{"compound": "short-circuited Mo(110)/ZrO2(001)/Mo(110) capacitor with a polar Pca2_1 film", "system": "8 cation planes thick, bcc Mo strained to fit the film, abrupt single-domain model, polarization counted from cubic fluorite, with 1/2 O removed and 1/2 N added for each outermost cation at its top interface", "method": "PBEsol on r2SCAN+rVV10 geometries", "remark": "not checked against measurements", "difference in average electron barrier height of the two interfaces (polarization up minus down) [eV]": -0.29, "energy difference between the two polarisation directions (upward minus downward) [J m⁻²]": -0.12}
{"compound": "homogeneous gas-phase protolytic reaction between Sn(CH3)2(OH)2 and H2O producing Sn(CH3)(OH)3 and CH4", "method": "r2SCAN-D4//ωB97X-D3(BJ)", "remark": "the same calculation in ωB97M-V missed its lab check on activation energies", "H(TS) − H(separated reactants) at 298 K on the singlet (S = 0) surface [kJ mol⁻¹]": 100.4}
{"compound": "ideal, defect-free WC-type TaN lattice", "system": "tension normal to (0001) at 0 K, lateral lattice fixed, no shear, smallest cell so no slip is possible, tensile stress positive", "method": "r2SCAN meta-GGA", "normal stress under 18% tensile strain [GPa]": 94.4, "normal stress under 21% tensile strain [GPa]": 101.9, "normal stress under 24% tensile strain [GPa]": 107.7, "normal stress under 27% tensile strain [GPa]": 111.9, "normal stress under 30% tensile strain [GPa]": 114.6, "normal stress under 33% tensile strain [GPa]": 115.2}
{"compound": "NiCl2* dissociation to NiCl* + Cl* on the Al/Ni termination of NiAl(110), Cl-precovered at 7.5 nm⁻²", "system": "simulation cell of 0.94 nm² in the surface plane", "method": "RPBE//rev-vdW-DF2", "remark": "an adsorbed state may be short-lived; the saddle has no imaginary mode on a rigid slab; the layer rearranges into a higher form than its reference, and a lower one may exist", "forward activation barrier from the adsorbed reactant [eV]": 0.12}
{"compound": "non-crystalline InGaZnO4 formed by cooling at 270 kelvin per picosecond", "system": "O atom (of a hydroxyl; neighbours Zn at 2.03 Å (which has 4 O), Zn at 2.07 Å (4 O), In at 2.33 Å (6 O); H at 0.965 Å; 0.97 Å from the defect) at interstitial H (charge +1; as a hydroxyl; nearest metals Zn at 2.6 Å, Zn at 2.6 Å, Zn at 2.7 Å, In at 2.9 Å and Ga at 3.1 Å), broadening of 1 eV, energy axis shifted so the ZnO peak matches experiment", "method": "r2SCAN with a full core hole", "remark": "such values missed their lab check; a learned potential made the glass", "O K-edge absorption onset at a cross section of 0.25 Mb [eV]": 533.18, "E_centroid (O K-edge XAS, 528–548 eV) [eV]": 539.33, "position of the 1st of 3 absorption peaks at the O K edge [eV]": 535.6, "O K-edge NEXAFS peak energy (2nd peak out of 3) [eV]": 541.3, "O K-edge XAS peak energy E_peak (3rd of 3) [eV]": 544.8}
{"compound": "3C-SiC", "space_group": "F-43m, No. 216", "system": "vanadium substitutional on Si, 3C polytype, charge 0, spin 1/2, about D2d symmetry, nucleus: Si with 4 C at 1.89 Å, 4.36 Å from the atom with the most spin, mean of 4 alike", "method": "HSE06 hybrid DFT", "remark": "the isotropic part lacks core polarization", "²⁹Si isotropic hyperfine coupling constant [MHz]": -0.77, "axial spin-dipolar term b of the ²⁹Si A-tensor (A∥ = a_iso + 2b) [MHz]": -0.21}
{"compound": "yttrium interstitial in amorphous SiBCN with 8% hydrogen", "system": "EF at midgap", "method": "r2SCAN meta-GGA", "remark": "not checked against measurements; the glass is a bond-switching model; the cell was lower at charge 0, which isn't counted; the guest binds to a flaw of the glass in some cells", "charge state with the lowest formation energy [e]": 1}
{"compound": "unfunctionalized AlN(10-10)", "system": "ordered monolayer of the carboxylic acid C12H25NO2 (R-COOH → RCOO* + H*, R = 11-aminoundecyl, H* on a surface anion), 2-molecule cell, 4.32 molecules/nm²", "method": "rev-vdW-DF2", "tail gauche bond count [per cell]": 0, "average number of bonds between adsorbate and surface, Nb [per molecule]": 1.5, "avg. bond length, adsorbate O to substrate Al [Å]": 1.84}
{"compound": "Ta2N", "space_group": "P-31m, No. 162", "system": "solute Cr atoms, element-rich limits at μi = μi(pure element) or where a vacancy formation energy reaches zero, other compounds neglected", "method": "RPBE on r2SCAN geometries", "remark": "the same calculation in r2SCAN missed its lab check", "activation energy for Ta-vacancy-mediated diffusion at equilibrium under Ta-rich conditions, referenced to the most stable site [eV]": 4.79, "equilibrium Ea for Ta-vacancy-assisted diffusion from the ground-state site, N-rich [eV]": 3.61}
{"compound": "amorphous In-Ga-O with In:Ga = 1:1", "system": "In atom (neighbours O at 2.05, 2.06, 2.10, 2.27 and 2.30 Å; nearest metal Ga at 2.90 Å; 3.81 Å from the defect) at an O vacancy (charge +1; the missing O was bonded to 1 In and 2 Ga; nearest metals Ga at 1.6 Å, In at 2.1 Å, Ga at 2.8 Å, In at 3.4 Å and Ga at 3.5 Å)", "method": "LAK on r2SCAN geometries", "remark": "a learned potential made the glass", "local s spin magnetization inside the PAW sphere [electrons]": 0.003, "atomic p spin population (PAW sphere) [electrons]": 0.001, "on-site d spin population (PAW sphere) [electrons]": 0.000}
{"compound": "In vacancy in the interface region of HfO2 on In-terminated InAs(001)", "system": "0.2 Å into the InAs from interface 2, the lower cation-terminated (001) face of InAs against HfO2, at a site bonded to 2 As + 3 O, Fermi level at the VBM of InAs, against tetragonal In", "method": "HISS", "remark": "one site in one model; includes a wider rearrangement of the stack; the defect moves or rebonds away from this site; not converged with the cell's size; a hybrid's energy for a metal is a doubtful reference; not checked against measurements", "defect formation energy in charge state +1 [eV]": 1.73, "defect formation energy in charge state -3 [eV]": 4.90}
{"compound": "a-In–Ga–Zn–O with cation ratio In:Ga:Zn = 2:3:1", "system": "In atom (bonded to 5 O; to 6 O without the defect; 2.31 Å from the defect) at an O vacancy (charge +2; the missing O was bonded to 2 In, 1 Ga and 1 Zn; nearest metals In at 2.1 Å, Ga at 2.2 Å, In at 2.3 Å, Zn at 2.6 Å and In at 3.2 Å)", "method": "LAK on r2SCAN geometries", "remark": "such values missed their lab check, which had only other elements; a learned potential made the glass", "¹¹⁵In nuclear quadrupole coupling constant (C_Q) [MHz]": -144}